DFT results

Compound  Space group  Case  Theory  Remark  Result
rutile MgF2  P42/mnm  interstitial Ar  DD-RSH-CAM  this charge state isn't settled  distance from the Ar atom to its nearest neighbour, F (charge 0) 2.37 Å
rhombohedral YOF  R-3m  interstitial Ar  r2SCAN meta-GGA  -  distance from the Ar atom to its nearest neighbour, F (charge -2) 2.45 Å